We ran a collision-limit estimate on r2SCAN-D4//PBE0-D3(BJ) on the gas-phase reaction MoCl6 → MoCl5 + Cl (remark: not checked against measurements) and found that its log10 of an upper bound on the high-pressure rate constant in s⁻¹ at 200 °C is -0.5, its log10 of an upper bound on the high-pressure rate constant in s⁻¹ at 300 °C is 2.7 and its log10 of an upper bound on the high-pressure rate constant in s⁻¹ at 400 °C is 4.9.
We ran a collision-limit estimate on ωB97M(2)//PBE0-D3(BJ) on the gas-phase reaction NbCl5(py) → NbCl5 + pyridine (py: pyridine) (remark: not checked against measurements) and found that its log10 of an upper bound on the high-pressure rate constant in s⁻¹ at 200 °C is 5.8, its log10 of an upper bound on the high-pressure rate constant in s⁻¹ at 300 °C is 8.0 and its log10 of an upper bound on the high-pressure rate constant in s⁻¹ at 400 °C is 9.6.
When the gas-phase reaction SnCl3(OMe) → SnCl3 + OMe is calculated with a collision-limit estimate on PBE0-D3(BJ) (remark: not checked against measurements), the log10 of an upper bound on the high-pressure rate constant in s⁻¹ at 200 °C is -11.9, the log10 of an upper bound on the high-pressure rate constant in s⁻¹ at 300 °C is -6.5 and the log10 of an upper bound on the high-pressure rate constant in s⁻¹ at 400 °C is -2.8.
We ran a collision-limit estimate on PBE0-D3(BJ) on the gas-phase reaction TiCl3(Me-amd) → TiCl2(Me-amd) + Cl (Me-amd: N,N'-dimethylacetamidinato) (remark: not checked against measurements) and found that its log10 of an upper bound on the high-pressure rate constant in s⁻¹ at 200 °C is -18.9, its log10 of an upper bound on the high-pressure rate constant in s⁻¹ at 300 °C is -12.7 and its log10 of an upper bound on the high-pressure rate constant in s⁻¹ at 400 °C is -8.3.
We ran a collision-limit estimate on CCSD(T)//PBE0-D3(BJ) on the gas-phase reaction Sc(tBu)Cl2 → ScCl2 + tBu (remark: not checked against measurements) and found that its log10 of an upper bound on the high-pressure rate constant in s⁻¹ at 200 °C is -10.3, its log10 of an upper bound on the high-pressure rate constant in s⁻¹ at 300 °C is -5.2 and its log10 of an upper bound on the high-pressure rate constant in s⁻¹ at 400 °C is -1.5.
When the gas-phase reaction [GaH2I]2 → 2 GaH2I is calculated with a collision-limit estimate on ωB97M(2)//PBE0-D3(BJ) (remark: not checked against measurements), the log10 of an upper bound on the high-pressure rate constant in s⁻¹ at 200 °C is 7.7, the log10 of an upper bound on the high-pressure rate constant in s⁻¹ at 300 °C is 9.5 and the log10 of an upper bound on the high-pressure rate constant in s⁻¹ at 400 °C is 10.7.
When the gas-phase reaction Ta(NEt)Cl3 → Ta(NEt)Cl2 + Cl is calculated with a collision-limit estimate on ωB97M-V//PBE0-D3(BJ) (remark: not checked against measurements), the log10 of an upper bound on the high-pressure rate constant in s⁻¹ at 200 °C is -34.7, the log10 of an upper bound on the high-pressure rate constant in s⁻¹ at 300 °C is -25.6 and the log10 of an upper bound on the high-pressure rate constant in s⁻¹ at 400 °C is -19.3.
We ran a collision-limit estimate on PBE0-D3(BJ) on the gas-phase reaction PdCl2(PMe3)2 → PdCl(PMe3)2 + Cl (remark: not checked against measurements) and found that its log10 of an upper bound on the high-pressure rate constant in s⁻¹ at 200 °C is -21.9, its log10 of an upper bound on the high-pressure rate constant in s⁻¹ at 300 °C is -15.1 and its log10 of an upper bound on the high-pressure rate constant in s⁻¹ at 400 °C is -10.2.